Computed values

RPBE run on Hf2PtCu(110) slab [No. 123], d_slab = 9.4 Å finished: E_vac − EF = 3.87 eV